Computed values

We ran r2SCAN on HSE06 geometries on Cd on Ga's site next to Mn on Ga's site in wurtzite GaN (P63mc) (charge -1, spin 2, about Cs symmetry, nucleus: Ga with 4 N at 1.91 to 1.95 Å, 3.21 Å from the atom with the most spin, mean of 2 alike) (remark: the isotropic part lacks core polarization; in a test radical the isotropic part was over 25% off the all-electron value) and found that its A_iso(⁶⁹Ga) is 12.8 MHz and its ⁶⁹Ga anisotropic hyperfine parameter b (A∥ = a + 2b) is 0.74 MHz.